Simulation summary

Task: estimate the r2SCAN with HSE06 band edges result for a Ge-on-Cu antisite in stannite Cu2GeHgS4 (remark: further charges may be stable).
Answer: (+3/+2) CTL above the VBM 0.32 eV, (+3/+2) CTL below the CBM 0.77 eV, (+2/+1) CTL above the VBM 0.33 eV, (+2/+1) CTL below the CBM 0.75 eV, (+1/0) CTL above the VBM 1.08 eV and (+1/0) CTL below the CBM 0.01 eV

Q: What does HSE06 give for O on N's site in Si2N2O in Cmc21 (remark: some electrons of O_N(-3) may be the host's own)?
A: The (-1/-3) CTL above the VBM is 6.20 eV and the (-1/-3) CTL below the CBM is 0.41 eV.

Q: What does HSE06 give for an interstitial H atom in orthorhombic-I zirconium(IV) oxide?
A: The (+1/-1) CTL above the VBM is 4.22 eV and the (+1/-1) CTL below the CBM is 1.16 eV.

Task: estimate the r2SCAN with HSE06 band edges result for a native H interstitial in H4Rb2Zn in Pnma (remark: further charges may be stable).
Answer: (+1/-1) CTL above the VBM 3.22 eV and (+1/-1) CTL below the CBM 1.97 eV

Q: What does r2SCAN give for a pair made of a substitutional In impurity at the Hf site and a substitutional Nb impurity at the Hf site in monoclinic hafnium(IV) oxide?
A: The (0/-1) CTL above the VBM is 3.39 eV and the (-1/-2) CTL above the VBM is 4.04 eV.

Q: What does HSE06 give for Ca on Ga's site next to Zn on Ga's site in β-Ga2O3 in C2/m (remark: the host may rearrange around Ca_Ga–Zn_Ga(+1))?
A: The (+1/0) CTL above the VBM is 0.52 eV and the (+1/0) CTL below the CBM is 3.66 eV.

Task: estimate the r2SCAN with HSE06 band edges result for the Na vacancy in B5Ca3ClH2Na2O18S2 in C2/c (remark: further charges may be stable).
Answer: (0/-1) CTL above the VBM 1.96 eV and (0/-1) CTL below the CBM 5.55 eV

Task: estimate the r2SCAN with HSE06 band edges result for interstitial H in Tm4O4(BO3)Cl in P21/c (remark: 4f levels left out).
Answer: (+1/-1) CTL above the VBM 3.60 eV and (+1/-1) CTL below the CBM 2.93 eV

Task: estimate the HSE06 result for a native Se interstitial in CdSe4Zn3 in P-43m.
Answer: (+1/0) CTL above the VBM 0.44 eV and (+1/0) CTL below the CBM 1.66 eV

Q: What does HSE06 give for a substitutional Ti impurity at the Ga site in wurtzite gallium mononitride in P63mc (remark: further charges may be stable)?
A: The (+1/0) CTL above the VBM is 2.99 eV and the (+1/0) CTL below the CBM is 0.21 eV.

Q: What does r2SCAN+rVV10 with HSE06 band edges give for the Ag vacancy in AgP2ScSe6 in P-31c (remark: From another starting structure this defect rearranged the whole cell, so a lower form exists, its energies are upper limits, and its levels may be wrong)?
A: The (0/-1) CTL above the VBM is 0.13 eV and the (0/-1) CTL below the CBM is 2.26 eV.

Task: estimate the r2SCAN+rVV10 with HSE06 band edges result for As on Al's site in In7AlAs8 in F-43m (remark: further charges may be stable).
Answer: (+2/+1) CTL above the VBM 0.07 eV, (+2/+1) CTL below the CBM 0.62 eV, (+1/0) CTL above the VBM 0.39 eV and (+1/0) CTL below the CBM 0.30 eV

Task: estimate the DD-RSH-CAM result for Si on B's site in CaAl2O(BO3)2 in R-3c.
Answer: (+1/0) CTL above the VBM 5.26 eV, (+1/0) CTL below the CBM 4.18 eV, (0/-1) CTL above the VBM 7.02 eV and (0/-1) CTL below the CBM 2.41 eV

Task: estimate the HSE06 result for the Te vacancy in CdMgTe2 in I-42d.
Answer: (+2/0) CTL above the VBM 1.30 eV, (+2/0) CTL below the CBM 1.15 eV, (0/-2) CTL above the VBM 2.25 eV and (0/-2) CTL below the CBM 0.20 eV

Q: What does PBE0 give for a pair made of a substitutional Al impurity at the In site and a substitutional Zn impurity at the In site in c-diindium trioxide (remark: the host may rearrange around Al_In–Zn_In(+1))?
A: The (+1/0) CTL above the VBM is 1.03 eV.

Q: What does HSE06 give for a substitutional N impurity at the O site in BaH2O4Sn2 in P21/m (Wyckoff position 2e at (0.79, 0.25, 0.71)) (remark: further charges may be stable)?
A: The (+1/0) CTL above the VBM is 0.28 eV, the (+1/0) CTL below the CBM is 2.37 eV, the (0/-1) CTL above the VBM is 0.55 eV and the (0/-1) CTL below the CBM is 2.10 eV.